Simulation summary

r2SCAN+rVV10 gives In4TeSe2S (space group P3m1) (P3m1 order with 25% unlike pairs) (remark: doubtful: it includes the strain energy of another functional's geometry) an energy relative to the P3m1 ordering with 0% unlike pairs of -0.538 meV atom⁻¹.
DFT-PBEsol gives Sr2TiSnO6 (space group I4/m) a lattice parameter a of 5.581 Å, a cell length c of 8.023 Å, a density of 5.817 g/cm^3 and a mean NN distance of 2.093 Å.
r2SCAN+rVV10 predicts that TaMoSe₄ (space group P2/m) (remark: doubtful: it includes the strain energy of another functional's geometry) has a formation energy per atom of -0.7 eV atom⁻¹.
DFT-PBEsol predicts that delta′-Ti₂N (-0.5% isotropic strain within the (100) plane) has a DOS within ~0.2 eV of EF of 0.424 states/eV per atom, an elastic strain energy of 1.016 meV atom⁻¹ and a mean in-plane stress σ∥ (positive = tensile) of -2.021 GPa.
DFT-PBEsol gives GaAlPSb (space group R3m) (-0.75% isotropic strain within the (0001) plane) an elastic strain energy of 1.112 meV atom⁻¹ and a mean in-plane stress σ∥ (positive = tensile) of -0.997 GPa.
PBE0@PBE predicts that GeSi₇C₈ (space group Cm) has a computed energy gap of 3.7 eV.
DFT-PBE gives hcp Y (space group P63/mmc) (+2.4% biaxial strain in the (0001) plane, other dimensions held) (remark: without LO-TO splitting) a highest-frequency Γ mode without LO–TO splitting of 149 cm^-1.
rev-vdW-DF2 predicts that MoPI (space group P-6m2) has a magnetic moment of 0.3 μB per atom.
PET-MAD-S 1.6 (machine-learned potential) predicts that ZrVSi₂ (space group Pmmm) (lattice fixed to that of TiVSi₂) has a B0 of 194 GPa.
PBE+D2 predicts that Zn2GeTe3 (space group P3m1) has a computed lowest direct band-gap energy E_dir of 1.046 eV.
DFT (LDA) gives MgAl₂ (space group Fd-3m) a DOS within ~0.2 eV of EF of 0.349 states/eV per atom.
DFT-r2SCAN predicts that rhombohedral perovskite BiAlO₃ (-1.5% isotropic strain within the (0001) plane) has an effective mass of electrons of 0.36 mₑ.
PBE+D3(BJ) gives AlB₃N₄ (space group Imm2) (at 2 GPa) a largest Al–ligand distance in the first coordination shell of 1.692 Å and a volumetric change of -5.490 %.
MACE-MPA-0 (machine-learned potential) gives HfTiNb₂N₄ (space group P2/m) a formation energy per atom of -1.4 eV atom⁻¹.
PBE+D3 predicts that Cs₂LiBiBr₆ (space group Fm-3m) (+0.5% [111] uniaxial strain) has an elastic strain energy of 0.134 meV atom⁻¹ and a uniaxial stress (tension positive) of 0.153 GPa.
MACE-MPA-0 (machine-learned potential) predicts that RbLaSn₂O₆ (space group P4/mmm) (+0.75% isotropic strain within the (100) plane) has an elastic strain energy of 1.435 meV atom⁻¹ and a mean in-plane stress σ∥ (positive = tensile) of 2.152 GPa.